* the aqueous oxidation of the Al-Sb bond of AlCl2(H2O)-SbH2 (a cluster model of AlSb) by H2O2, 3 further explicit waters, etchant at 1 mol/L, multistep oxidation: PBE0-D3(BJ)/SMD//B3LYP-D4 (remark: this method missed its lab check; the metal has fewer neighbors than in many solids, so may react far more easily than its film; the metal may hold too few waters; ωB97M-V's barriers on metals are below measured ones) Gibbs energy of activation at 25 °C taken as the largest increase from the reactants or any preceding minimum 35.5 kJ mol⁻¹, common logarithm of the transition-state theory (TST) rate per bond per second in 1 molar etchant at 25 °C 6.6
* periclase (magnesium monoxide), Ga_Mg-Li_Mg complex, charge +1, spin 1/2, about Cs symmetry, nucleus: Mg with 6 O at 2.00 to 2.22 Å, 2.22 Å from the atom with the most spin: PBEsol on HSE06 geometries (remark: HSE06, which gave the structure, may spread the hole too far; the isotropic part lacks core polarization) isotropic hyperfine constant a(²⁵Mg) 2.33 MHz, axial component b of the ²⁵Mg hyperfine tensor (A∥ = A_iso + 2b) -0.35 MHz
* reaction Ir(MeCp)(cod)* → Ir(cod)* + (MeCp)* on Ir(211) precovered with 7.7 CO per nm², 1.82 nm² cell, cod: 1,5-cyclooctadiene: harmonic transition-state theory on RPBE//rev-vdW-DF2 (remark: no saddle, and the path may rise further; may be too fast, as any rise to the separated fragments isn't counted) log10 of the unblocked reaction probability per gas-surface encounter at 300 °C (no blocking by the layer) -55.5
* Co(0001) (clean), band of the Hf-Cl stretch of Cl bonded to Co and Hf (one mode per cell) at the reacting site after the step HfCl4 → HfCl3* + Cl*, slab model with a cell area of 0.8 nm²: rev-vdW-DF2 (remark: not checked against measurements; the product may have lower forms) IIR per cell (E ⊥ surface) 2.0 km/mol
* amorphous InGaZnO4 with a surface OH density of 6.9 nm⁻², band of the Zn-O stretch of O bonded to two Ga and two Zn (mixed with the Zn-C stretch of CH2 bonded to C and Zn; one mode per cell) at the reacting site after the step O-H* + ZnEt2 → O-ZnEt* + C2H6, slab model with a cell area of 1.2 nm²: PBEsol (remark: one small patch, and a learned potential made the glass; the product may have lower forms) ⟨d⟩ of the stretching bonds 1.922 Å
* Ge(100)-2×1 saturated with one SH and one H per dimer (SH groups aligned on one side of the row), band of the Ge-S stretch of SH bonded to Ge (4 modes per cell), slab model with a cell area of 1.3 nm²: PBEsol (remark: not checked against measurements; rough, from few k-points) IR intensity per cell summed over both in-plane directions 83 km/mol
* gallium zinc oxide (amorphous, 2 Ga per 1 Zn), O atom (bonded to 1 Ga and 3 Zn at 1.89 to 2.14 Å), quenched structure 4, no defects: LAK on r2SCAN geometries (remark: such values missed their lab check; a learned potential made the glass) ¹⁷O quadrupolar coupling constant C_Q 2.57 MHz
* cubic indium monoarsenide in F-43m, No. 216, Mo_In, RTA at 300 K, q = +1, S = 2/2, n_def = 1×10²⁰ cm⁻³, without phonon–carrier scattering: HSE06 (partly with r2SCAN force constants) + T-matrix and Boltzmann transport (remark: the same calculation in r2SCAN missed its lab check on dopants that give free carriers; the defect's scattering is probably a little low; leaves out scattering by the defect's spin or reorientation) phonon frequency f_50 at 50% of the accumulated κph 1.0 THz, Λph at 50% cumulative κph 450 nm